DFT results

r²SCAN ΔSCF predicts that a Ga atom (neighbours O at 1.86, 1.88, 1.95 and 2.02 Å; H at 1.74 Å; nearest metal Ga at 2.86 Å; 1.63 Å from the defect) at an O vacancy holding two H (charge +2; as one H on metal and a hydroxyl; the missing O was bonded to 3 Ga; nearest metals Ga at 1.6 Å, Ga at 2.0 Å, Ga at 2.7 Å, Ga at 3.4 Å and Ga at 3.4 Å) in amorphous GaZnO_x (Ga/Zn = 2/1) (remark: not checked against measurements; a learned potential made the glass; includes a lasting rearrangement of the glass; without the cell's charged background, about 0.2 eV higher per unit of positive charge) has a XPS chemical shift ΔEb of the Ga 2p level relative to its mean in the defect-free film of 0.45 eV.